First-principles data

| compound | symmetry | system | method | remark | relative energy E$_{rel}$ (reference: P4mm structure) [meV per atom] |
|---|---|---|---|---|---|
| cubic barium titanium oxide | Pm$\bar{3}$m | - | PBEsol | doubtful: it includes the strain energy of another functional's geometry | 1.14 |
| rhombohedral MgZnO$_{2}$ | R$\bar{3}$m | - | PBEsol | - | 0.72 |
| rhombohedral strontium titanium oxide | R3m | - | MACE-MPA-0 (machine-learned potential) | - | -0.53 |
| orthorhombic PdPtGe$_{2}$ | Pmc2$_{1}$ | - | r²SCAN | doubtful: it includes the strain energy of another functional's geometry | -87.61 |
| CuPt-ordered In2AsSb | R3m | - | PBE+rVV10L | - | -103.8 |
| rhombohedral WTeO$_{6}$ | R$\bar{3}$ | - | PBEsol | - | -41.02 |
| AgBiO2 | R-3m | - | MACE-MPA-0 (machine-learned potential) | - | -184.2 |
| orthorhombic potassium niobium oxide | Amm2 | Amm2 starting geometry | PBE | doubtful: it includes the strain energy of another functional's geometry | -2.82 |